First-principles data

We ran DFT-PBEsol on RhLi7 (Fm-3m) and found that its volume per atom is 15 Å3/atom.

When Li2BaAsP (I4mm) is calculated with SCAN, the volume per atom is 21 Å3/atom.

When GeSb4S7 (P-3m1) is calculated with rev-vdW-DF2, the volume per atom is 24 Å3/atom.

When ZnAg2SnS4 (I222) is calculated with DFT-PBEsol, the volume per atom is 21 Å3/atom.